Simulation summary

Calculations on the reaction GeH3SiH3(g) + H* → GeH3* + SiH4(g) (exchange with a surface group; the two bonds swap partners) at a surface Sn atom next to Ge on H-covered Ge(001)-2×1 (surface cell area 2.56 nm²) with transition-state theory on RPBE//r2SCAN+rVV10 (remark: not checked against measurements) yield a log10(rate/s⁻¹) per free site from the gas at 1 Torr, 300 °C of -13.4, a log10(rate/s⁻¹) per free site from the gas at 1 Torr, 400 °C of -11.1 and a log10(rate/s⁻¹) per free site from the gas at 1 Torr, 500 °C of -9.4. With transition-state theory on r2SCAN+rVV10, we obtain for the etch step Br2(g) → Br (on 1 Al) + Br (on 1 O), with the surface's O-Al formed (Br2 breaking its Br-Br bond) on clean α-Al2O3(0001) surface (1.37 nm² supercell) (remark: not checked against measurements) a log10(r/s⁻¹) for barrier crossing per vacant site from the gas at 1 Torr and 600 °C of 3.7, a log10 of the rate constant in s⁻¹ for passage from the adsorbed state through the TS at 25 °C of 5.3, a log10 of the rate constant in s⁻¹ for passage from the adsorbed state through the TS at 250 °C of 8.4 and a log10 of the rate constant in s⁻¹ for passage from the adsorbed state through the TS at 600 °C of 10.0. With transition-state theory on RPBE//r2SCAN+rVV10, we obtain for the etch step *NH + HI(g) → I (on 1 Ga) + *NH-H (HI splitting its H-I bond) on (10-10) face of GaN with one F adsorbed on each topmost Ga site and one H on each topmost N site (0.99 nm² supercell) (remark: not checked against measurements) a log10(r/s⁻¹) for barrier crossing per vacant site from the gas at 1 Torr and 25 °C of -36.0, a log10(r/s⁻¹) for barrier crossing per vacant site from the gas at 1 Torr and 250 °C of -19.6 and a log10(r/s⁻¹) for barrier crossing per vacant site from the gas at 1 Torr and 600 °C of -10.7. With transition-state theory on rev-vdW-DF2//r2SCAN+rVV10, we obtain for the etch step (*O)3SiF + H2O(g) → (*O)2SiF(OH) + *OH (H2O breaking the Si-O back bond) on amorphous SiO2 with 4.1 F per nm² (at the Si that starts bonded to F at 1.56, O at 1.61, O at 1.62 and O at 1.64 Å, whose 1.62 Å bond breaks, 1.45 nm² cell) (remark: r2SCAN+rVV10 missed its lab check on barriers; one patch of a glass that a learned potential made; one site of one small amorphous model; the surface is metastable, as it has a lower form) a log10(r/s⁻¹) for barrier crossing per vacant site from the gas at 1 Torr and 25 °C of -12.9, a log10(r/s⁻¹) for barrier crossing per vacant site from the gas at 1 Torr and 250 °C of -6.6, a log10(r/s⁻¹) for barrier crossing per vacant site from the gas at 1 Torr and 600 °C of -3.1, a log10 of the rate constant in s⁻¹ for passage from the adsorbed state through the TS at 25 °C of -6.5 and a log10 of the rate constant in s⁻¹ for passage from the adsorbed state through the TS at 250 °C of 1.1. With transition-state theory on r2SCAN+rVV10, we obtain for the reaction O-Ti(OiPr)3* + H2O → O-Ti(OH)(OiPr)2* + iPrOH (co-reactant's ligand exchange; following O-H* + Ti(OiPr)4 → O-Ti(OiPr)3* + iPrOH; the grafted Ti is bonded to two O of the surface) on hydroxylated m-HfO2(-111), OH_t = 2.3 nm⁻² and OH_br = 2.3 nm⁻² (t = terminal, br = bridging) (surface cell area 1.31 nm²) (remark: this method missed its lab check on barriers; the barrier may be largely the molecule's release from another site) a log10(rate/s⁻¹) per free site from the gas at 1 Torr, 300 °C of -0.3, a log10(rate/s⁻¹) per free site from the gas at 1 Torr, 400 °C of 0.0, a common logarithm of the rate constant in s⁻¹ for the adsorbed reactant to cross the barrier at 100 °C of -6.8, a common logarithm of the rate constant in s⁻¹ for the adsorbed reactant to cross the barrier at 200 °C of -2.7, a common logarithm of the rate constant in s⁻¹ for the adsorbed reactant to cross the barrier at 300 °C of 0.0 and a common logarithm of the rate constant in s⁻¹ for the adsorbed reactant to cross the barrier at 400 °C of 1.9. Calculations on the etch step (*Ge)Ge(OH)3 + HF(g) → *GeH + GeF(OH)3(g) (HF breaking the last Ge-Ge back bond; once the site has reacted with 2 H2O) on Ge(111), with one H on each top Ge atom (1.25 nm² cell) with transition-state theory on HSE06-D3(BJ)//r2SCAN+rVV10 (remark: r2SCAN+rVV10 missed its lab check on barriers) yield a log10(r/s⁻¹) for barrier crossing per vacant site from the gas at 1 Torr and 25 °C of -23.5, a log10(r/s⁻¹) for barrier crossing per vacant site from the gas at 1 Torr and 250 °C of -12.4, a log10(r/s⁻¹) for barrier crossing per vacant site from the gas at 1 Torr and 600 °C of -6.4, a log10 of the rate constant in s⁻¹ for passage from the adsorbed state through the TS at 25 °C of -21.1, a log10 of the rate constant in s⁻¹ for passage from the adsorbed state through the TS at 250 °C of -6.7 and a log10 of the rate constant in s⁻¹ for passage from the adsorbed state through the TS at 600 °C of 1.0. With transition-state theory on r2SCAN+rVV10, we obtain for the ligand transfer F* + SiCl3(CH3) → Cl* + SiFCl2(CH3), which hands Cl to the added Zr atom (originally bonded to 6 F) on β-ZrF4(100) carrying one extra ZrF4 formula unit (surface unit cell of 1.54 nm²) (remark: this method missed its lab check on barriers) a log10(rate/s⁻¹) per free site, from the gas at 1 Torr and 150 °C of -1.9, a log10(rate/s⁻¹) per free site, from the gas at 1 Torr and 250 °C of -1.5, a log10(rate/s⁻¹) per free site, from the gas at 1 Torr and 350 °C of -1.3, a lg(k/s⁻¹) at 150 °C, reactant already adsorbed of 4.6, a lg(k/s⁻¹) at 250 °C, reactant already adsorbed of 6.0 and a lg(k/s⁻¹) at 350 °C, reactant already adsorbed of 6.9. Calculations on the ligand transfer F* + SiCl2(CH3)2 → Cl* + SiFCl(CH3)2, which hands Cl to a top Hf atom (originally bonded to 6 F) on HfOF2 (amorphous) (surface unit cell of 1.39 nm²) with transition-state theory on ωB97M-V//r2SCAN+rVV10 (remark: r2SCAN+rVV10 missed its lab check on barriers; one site of one small amorphous model; the barrier may be largely the molecule's release from another site) yield a log10(rate/s⁻¹) per free site, from the gas at 1 Torr and 150 °C of -2.1, a log10(rate/s⁻¹) per free site, from the gas at 1 Torr and 250 °C of -1.7, a log10(rate/s⁻¹) per free site, from the gas at 1 Torr and 350 °C of -1.4, a lg(k/s⁻¹) at 150 °C, reactant already adsorbed of 0.1, a lg(k/s⁻¹) at 250 °C, reactant already adsorbed of 2.3 and a lg(k/s⁻¹) at 350 °C, reactant already adsorbed of 3.8.